Simulation summary

triclinic Cu12O37Si12 [P1] by r2SCAN+U → bulk modulus 88 GPa
orthorhombic Cu2Mg2O3 [Pmn21] by r²SCAN → theoretical band gap 0.0 eV
Ni3BeSi4 [P-1] by r²SCAN → bulk modulus 180 GPa
La5AsP3 [Cm] by HSE06 → volume 31 Å³ per atom
monoclinic Ba3HNb3O8 [C2/m] by r²SCAN → magnetic moment 0.0 μB per atom
monoclinic MoRb4S5 [P21] by r²SCAN → formation energy -1.1 eV per atom
monoclinic GaS2 [Cc] by r2SCAN+rVV10 → magnetic moment 0.0 μB per atom
monoclinic As2C2Ca [Pm] by PET-MAD, harmonic, on a structure that the potential relaxed and DFT didn't → lowest optical phonon at Γ (negative if imaginary) by a learned potential 6 cm⁻¹, highest phonon at Γ without the LO shift by a learned potential 1470 cm⁻¹, lowest phonon among the waves that double the cell (negative if imaginary) by a learned potential -8 cm⁻¹, top of the phonon spectrum by a learned potential 1501 cm⁻¹